Computed values

compound  space group  theory  remark  result
NaGdO2  I41/amd  DFT-r2SCAN  -  energy above hull 0.0 meV/atom; cohesive energy 5.65 eV/atom; density 6.22 g/cm³
double perovskite Sr2GdRuO6  -  DFT-r2SCAN  -  rms displacement along one axis at 0 K (Sr) 0.042 Å; rms displacement along one axis at 0 K (Gd) 0.030 Å; rms displacement along one axis at 0 K (Ru) 0.029 Å; rms displacement along one axis at 0 K (O) 0.060 Å
HfZrON2  I4mm  DFT-r2SCAN  -  powder d 2.61 pm/V; largest d with pump and harmonic polarised alike 2.87 pm/V; Miller ratio 0.037 pm/V
(C8H14N2)Br2  P-1  r²SCAN+rVV10  without LO-TO splitting  highest zone-center phonon 3191 cm⁻¹
Tb5O4(SeO3)2Cl3  C2/m  DFT-HSE06  -  electronic permittivity 3.50; refractive index 1.87; birefringence 0.117; reflectance below the gap 0.092; electronic polarisability 35.4 Å³ per formula unit
Gd2W4O15  P21/c  DFT-r2SCAN  -  magnetic moment 0.00 μB per atom
1T-SnSe2  P-3m1  r²SCAN and r²SCAN+rVV10  -  highest polar longitudinal frequency 259 cm-1
Cd3ZnO4  P-43m  DFT-r2SCAN  -  nearest neighbours (Zn–O) 1.98 Å; nearest neighbours (Cd–O) 2.19 Å